Task: estimate the ωB97M-V//ωB97X-D3(BJ) result for the unimolecular decomposition of InF₂I(g) to InF₂(g) and I(g) (remark: not checked against measurements).
Answer: bond dissociation energy (BDE) at 0 K 2.53 eV

Task: estimate the CCSD(T)//ωB97X-D3(BJ) result for the gas-phase dissociation EtSH → CH2CH2SH + H (parent molecule: ethanethiol) (remark: not checked against measurements).
Answer: bond dissociation energy (BDE) at 0 K 4.27 eV

Q: What does PBE0-D3(BJ)//ωB97X-D3(BJ) give for the gas-phase dissociation IrCl(OH) → IrCl + OH (remark: not checked against measurements)?
A: The bond dissociation energy (BDE) at 0 K is 3.80 eV.

Q: What does B2GP-PLYP-D3(BJ)//ωB97X-D3(BJ) give for the gas-phase dissociation AlHPh → AlPh + H (remark: not checked against measurements)?
A: The bond dissociation energy (BDE) at 0 K is 1.93 eV.